First-principles data

Task: estimate the r2SCAN+rVV10 result for AuCAs [Pm].
Answer: mass density 9.66 g/cm³, decomposition energy ΔEd (compound minus competing phases) 42 meV atom⁻¹, cohesive energy 4.83 eV/atom and D(EF) 0.14 per eV per atom